With r2SCAN+D3(BJ), we obtain for CdZn4SSe4 (No. 44) a static dielectric constant κ of 9.3.
Calculations on Ti2NiCN2 (No. 156) with MACE-MPA-0 (machine-learned potential) yield an elastic stiffness c11 of 335.8 GPa, an elastic stiffness c12 of 161.9 GPa, an elastic stiffness c13 of 104.2 GPa, an elastic stiffness c33 of 228.4 GPa and an elastic stiffness c44 of -119.8 GPa.
With GGA-PBE, we obtain for Nb3AlC2 (No. 194) an E_form of -0.62 eV/atom.
With GGA-PBEsol, we obtain for GaAlNP (No. 160) an incompressibility of 116 GPa.
Calculations on LaYAl2O6 (No. 155) (-1.2% biaxial strain parallel to (0001)) with GGA-PBEsol yield a unit cell dimension a of 5.246 angstrom, a c-axis length of 12.93 angstrom, a mass per unit volume of 6.106 g/cm^3, an average nearest-neighbor distance of 1.969 angstrom, a shortest La–X distance (X in the first shell) of 2.381 angstrom and a largest La–ligand distance in the first coordination shell of 2.381 angstrom.
Calculations on Zn2SeTe (No. 156) (+0.75% biaxial strain parallel to (11-20)) with Stillinger-Weber (force field) yield a cell volume per atom of 25.9 A^3/atom.
With PET-OMat-S (machine-learned potential), we obtain for MoTi3Nb2N6 (No. 123) an E_form of -1.21 eV/atom.
With GGA-PBE, we obtain for lithium orthoantimonate (No. 31) a mass per unit volume of 3.631 g/cm^3, an average nearest-neighbor distance of 1.938 angstrom, a unit cell dimension a of 6.528 angstrom, a b of 5.633 angstrom, a c-axis length of 5.139 angstrom and an average Sb-site bond length (4 nearest neighbors) of 1.912 angstrom.